According to rev-vdW-DF2, NH2 adsorbed on Ru(0001) precovered with 1.3 PhEt per nm² (1.59 nm² cell, PhEt: ethylbenzene) has a shortest bond from adsorbate N to surface Ru of 2.11 Å and a N-H bond length within the adsorbate of 1.02 Å.
At the RPBE//r2SCAN+rVV10 level, the reaction Pb* + 2 F* + 2 Hhfac(g) → Pb vacancy + Pb(hfac)2(g) + 2 HF(g) at a top Pb atom (originally bonded to 7 F) on (111) face of β-PbF2 (surface area of 1.35 nm² per cell) (remark: r2SCAN+rVV10 missed its lab check on which materials etch; the vacancy's form may be peculiar to r2SCAN+rVV10) shows an overall reaction energy per atom removed of 2.87 eV.
According to r2SCAN+rVV10//rev-vdW-DF2, WI adsorbed on W(110) (remark: the same calculation in rev-vdW-DF2 missed its lab check; a pose with a barely broken bond is lower; some starts fell apart, so it may be short-lived) has a formation energy (against W(s), HI(g) and H2(g)) of -0.85 eV.
According to PBEsol on HSE06 geometries, Mg on Si's site next to a vacancy of C in 4H-SiC (P63mc) (4H polytype, charge -1, spin 1/2, on the hexagonal site of C and the quasi-cubic site of Si, about Cs symmetry, nucleus: Si with 4 C at 1.88 to 1.89 Å, 3.03 Å from the atom with the most spin, mean of 2 alike) has a net spin on the atom (in its Voronoi cell) of 0.018 electrons.
According to HSE06 ΔSCF on r2SCAN+rVV10 geometries, an N atom (bonded to 2 C and Hf) of intact adsorbed Hf(NMe2)4 on amorphous InGaZnO4 with 6.9 OH per nm² (coverage 0.86 per nm²) (remark: not checked against measurements; one small patch, and a learned potential made the glass; the surface is metastable, as it has a lower form) has a core-level N 1s binding-energy shift (relative to N bonded to 2 C and Hf in gaseous Hf(NMe2)4) of -0.61 eV.
According to r2SCAN on r2SCAN+rVV10 geometries, intact adsorbed imidazole on bare Cu(111) (coverage 1.14 per nm²) has a work function with the adsorbate of 2.75 eV.
At the r²SCAN level, an unsupported Ø 0.55 nm nanowire with [100] axial orientation, made of PtAl (P213, no. 198) (modeled as a periodic Al4Pt4 cell of 8 atoms) shows a share of the bulk's bonds lost in the ideal cut (bonds of up to 3.12 Å) of 48 % and a share of undercoordinated atoms in the ideal cut of 100 %.
According to r2SCAN+rVV10, MoCl5 adsorbed on a full inhibitor layer of C6H6 (bound by C6H6 → C6H5* + ½ H2; 2.6 per nm²) on clean Mo(110) (A = 1.54 nm² per cell) (remark: not checked against measurements; the adsorbed precursor is ionized, so this holds only at about one per cell) has a molecular adsorption energy (negative if bound) of -1.92 eV.
According to HSE06-D3(BJ)//r2SCAN+rVV10, the reaction [C2H3O2]* + MoO2Br2 → Br* + [C2H3O2]MoO2Br at a full inhibitor layer of acetic acid (bound by AcOH + OH* → C2H3O2* + H2O; 3.4 per nm²), less one molecule per cell, on a-SiO2 slab with 4.1 surface OH per nm² (A = 1.45 nm² per cell) (remark: not checked against measurements; one patch of a glass that a learned potential made; the slab has a lower form) has a transition-state energy (relative to the separated reactants) of 0.96 eV, an activation barrier (from the adsorbed state) of 1.87 eV, a reaction energy (from the separated reactants to the adsorbed products) of -0.39 eV and a reaction energy (from the separated reactants to the separated products) of 0.46 eV.
According to r2SCAN+rVV10, Ni/GaS monolayer with one upper-face S monovacancy (one Ni atom, no substrate) (adsorption site on approach from below) has a Bader charge of Ni of 0.16 e, a Hirshfeld moment of Ni of 0.00 μB, a net spin moment of 0 μB, a shortest Ni-S distance of 2.20 Å and a shortest Ni-Ga distance of 2.33 Å.
At the ωB97X-D3(BJ) level, gaseous WO2H(OiPr)⁻ (doublet, anion of: hydrido(isopropoxo)dioxotungsten) shows a largest O-W-O angle of 118 degrees.
According to HSE06 on r2SCAN geometries, a Ga atom (bonded to 5 O; 3.23 Å from the defect) at an O vacancy holding one H (charge -1; as H on metal; the missing O was bonded to 2 In and 2 Zn; nearest metals Ga at 1.6 Å, In at 1.6 Å, Zn at 2.1 Å, Ga at 3.2 Å and Zn at 3.4 Å) in a-InGaZnO (In:Ga:Zn = 3:1:1) (remark: such values missed their lab check; a learned potential made the glass; it may ionize in a larger cell; metals trap two of the electrons, and in HSE06 such forms are almost never as stable as charge +1) has a quadrupole coupling C_Q of ⁷¹Ga of -16.3 MHz.
At the harmonic transition-state theory on rev-vdW-DF2 level, Mo(C6H6)(a) → Mo(a) + C6H6(a) on the (112) face of tetragonal MoSi2 terminated by Si (remark: this method missed its lab check on barriers; only an estimate, as no saddle converged) shows a log10 of the forward rate constant in s⁻¹ (200 °C) of -8.8, a log10 of the forward rate constant in s⁻¹ (300 °C) of -4.8, a log10 of the forward rate constant in s⁻¹ (400 °C) of -2.0 and a log10 of the backward rate constant in s⁻¹ (300 °C, per site at unit coverages) of 10.5.
According to rev-vdW-DF2//r2SCAN+rVV10, the reaction Si2H6 → SiH2(SiH3)* + H* (opening one of the surface's Si-Si bonds) on Si(100)-(2×1), with one Cl on each dimer atom (1.18 nm² cell) (remark: not checked against measurements) has a reaction energy (from the separated reactants to the adsorbed products) of 0.62 eV.
According to HSE, Au_ad on free-standing ML SnO (remark: such values missed their lab check) has a transition level above valence band (+1/0) of 1.64 eV, a transition level below conduction band (+1/0) of 2.35 eV, a transition level relative to the vacuum level (+1/0) of -4.46 eV, a transition level above valence band (0/-1) of 1.92 eV, a transition level below conduction band (0/-1) of 2.07 eV and a transition level relative to the vacuum level (0/-1) of -4.18 eV.
At the RPBE ΔSCF on r2SCAN+rVV10 geometries level, a surface Si atom (bonded to 3 Co and 2 Si, and to C of the adsorbate; level with the adsorbate-free surface's top heavy atom) beside intact adsorbed hexafluoroacetylacetone (enol) on CoSi2(111) (bare, Si-Co-Si termination) (surface concentration Γ = 0.91 nm⁻²) (remark: its lab check passed, but had no case like this) shows a core-level Si 2p3/2 binding energy (from the Fermi level, calibrated to one measured line) of 99.39 eV and a core-level Si 2p3/2 binding-energy shift (relative to the substrate's own line) of -0.11 eV.